First-principles data

monoclinic SiSe₂F₅ (space group No. 12), +1.5% shear strain between [100] and [010] / DFT (LDA) / calculated band gap 0.00 eV
monoclinic ordered In₀.₅Al₀.₅Se (space group No. 12) / DFT-r2SCAN / calculated band gap 0.00 eV
Fr3YF6 (space group I4/m) / HSE12s / calculated band gap 7.90 eV
monoclinic InSbTe₄ (space group No. 12) / DFT-HSE06 / calculated band gap 0.00 eV